Calculated properties

KNaSbAsF10 in P-1 by derived from HSE06, and from the study of self-trapping (r2SCAN+rVV10, with the carrier's self-interaction removed), with any spin-orbit correction => calculated Eg (incl. any SOC shift) − STH level depth 0.45 eV
Mn₂GaCr₃S₈ in R3̄m, no. 166 by r²SCAN => K0 88 GPa
Zn₈Al₈BiAs₇S₈ in Cm, no. 8, (010) face by r²SCAN => surface energy γ 0.8 J m⁻²
GaGeH₃CO₃ in R3̄, no. 148 by r2SCAN+D4 => shear modulus G 20 GPa, modulus of elasticity in tension 50 GPa
Sr₂BiAlO₆ in Fm3̄m, no. 225 by r²SCAN => formation energy from the elements -2.5 eV per atom
LuRu₂Si₂ in I4/mmm, no. 139, (001) face by r²SCAN => surface energy γ 1.6 J m⁻²
Hf₄Ru₅Si in P4/mmm, no. 123 by r²SCAN => average volume per atom 16 Å^3/atom
PbCu2SiS4 in P3121 by an optimally tuned hybrid (PBE-based, with a spin-orbit correction) => calculated direct–fundamental bandgap difference (optimally tuned hybrid functional) 0.25 eV